1. MgAuZn2 intermetallic (#139), Cd_Zn center, 1/16 substitution: r²SCAN+SOC (remark: doubtful) density of states within about 0.4 eV of the Fermi level 0.222 states/eV per atom
2. W4Ru6NiPt (P1): MACE-MPA-0 (machine-learned potential) volume 14.6 Å³ per atom
3. SrPtGa3 intermetallic (#63), (100) slab, 12.6-Å-thick slab: r2SCAN work function 3.90 eV
4. strontium copper germanide (SrCuGe) (#198): mBEEF density of states within about 0.4 eV of the Fermi level 0.457 states/eV per atom
5. rocksaline MoMgN2, Cu_Mo center, 1/8 substitution: PBEsol+DMFT largest lasting moment of a d shell in the paramagnet 0.219 μB, largest instantaneous moment of a d shell 1.666 μB
6. magnesium scandium selenide (Mg3Sc4Se8) (#12): PBEsol density of states within about 0.4 eV of the Fermi level 0.316 states/eV per atom
7. manganese vanadium boride (MnVB6) (#8): revTPSS net magnetic moment 0.12 μB per atom
8. Cd3Zn3Hg6Se4Te8 (#5): HSE06 computed band gap 0.57 eV
9. nickel boride (Ni2B) (#225), (111) slab, 8.3-Å-thick slab: PET-OMat-S (machine-learned potential) surface energy 1.93 J/m²
10. rutile VO2, Ru_V center, 25% Ru substitution: PBEsol density of states within about 0.4 eV of the Fermi level 0.541 states/eV per atom, spin polarisation near the Fermi level 21.90 %, net spin moment of the cell 0.649 μB, largest spin moment on one atom 0.370 μB
11. V8Mo (I4/mmm), (100) surface, 8.9 Å film: PBEsol computed band gap 0.00 eV
12. silver copper fluoride (AgCuF6) (#148): HSE06 (remark: doubtful: it includes the strain energy of another functional's geometry) formation energy -1.18 eV per atom
13. Sc2PdAg intermetallic (#225), v_Ag^{×} center, 32-atom cell, chemical potentials of the pure elements: HSE06 (remark: doubtful: it includes the strain energy of another functional's geometry) formation energy 0.97 eV
14. Mg3Y2Cu2 intermetallic (#65): HISS+SOC (remark: doubtful: it relaxed to a cell whose proportions differ from the given one's by over 8%) density of states within about 0.4 eV of the Fermi level 0.457 states/eV per atom
15. In2Al3P3S3 (Pmm2): PBEsol formation energy -0.58 eV per atom
16. strontium palladium copper arsenide (Sr2PdCuAs2) (#187), Pd_Cu^{×} center, 24 atoms per supercell: HSE06 (remark: doubtful) density of states within about 0.4 eV of the Fermi level 0.294 states/eV per atom
17. Y3Ag2Ga intermetallic (#123): optB88-vdW density of states within about 0.4 eV of the Fermi level 0.794 states/eV per atom
18. TaW2Mo intermetallic (#216): r2SCAN density of states within about 0.2 eV of the Fermi level 0.395 states/eV per atom, mean Fermi velocity 8.075 10⁵ m/s
19. ordered Hf0.5Zr1.5Pd(110) surface (#99), 7.0-Å-thick slab: r2SCAN density of states within about 0.2 eV of the Fermi level 1.107 states/eV per atom
20. ordered Mg0.75Zn0.25Ga(100) surface (#71), 4.5-Å-thick slab: r2SCAN (remark: doubtful) density of states within about 0.2 eV of the Fermi level 0.484 states/eV per atom
21. 1T-PdSe2 (P-3m1), sheet, 1 layer: BEEF-vdW electron affinity 5.05 eV [experimental value: PdSe2 (Pbca): electron affinity 4.35 eV (nanostructure, 10.5 nm thick nanosheet)]
22. B2S2O9 (C2): PET-MAD-S 1.6+D3(BJ) (machine-learned potential) volume 10.5 Å³ per atom
23. strontium lutetium niobium oxide (Sr2LuNbO6) (#14), v_Lu^{×} center, 40 atoms per supercell: MS0 net spin moment of the cell 3 μB, largest spin moment on one atom 0.462 μB
24. titanium selenide (TiSe2) (#227), (001) slab, 12.6-Å-thick slab: vdW-DF3-opt2 work function 5.67 eV
25. cubic perovskite NbBaO3 (#221): HSE12s (remark: doubtful: the k-mesh, or the interpolation on it, may be too coarse) density of states within about 0.4 eV of the Fermi level 0.263 states/eV per atom
26. WRhNi2 intermetallic (#123): HSE06 density of states within about 0.4 eV of the Fermi level 0.791 states/eV per atom
27. Zr2ZnAl, (010) film, about 8 Å thick (on the ordered crystal's own axes): r2SCAN density of states within about 0.2 eV of the Fermi level 1.015 states/eV per atom
28. SnTeS4 (#12), sheet, 5 ML: HSE06+D3 cleavage energy 0.23 J/m²
29. Ti4Rh3 intermetallic (#148), Ti_Rh^{×} center, 28 atoms per supercell: HSE06 density of states within about 0.4 eV of the Fermi level 0.684 states/eV per atom
30. Mg3MoO6 (R3), Li substituting for Mg (site 1 of 3), 1 in 21: r²SCAN+D3(BJ)-ATM net spin moment of the cell 1 μB, largest spin moment on one atom 0.195 μB
31. Fe7Co intermetallic (#187), (11-20) slab, 6.1-Å-thick slab: HSE06 (remark: doubtful) work function 3.71 eV
32. yttrium scandium aluminum nitride (YSc4AlN6) (#8), S_N center (next to 1 Al, 3 Sc and 2 Y), 1/12 substitution: HSE06 computed widest gap near the Fermi level 1.141 eV, computed gap between filled and empty levels 0.000 eV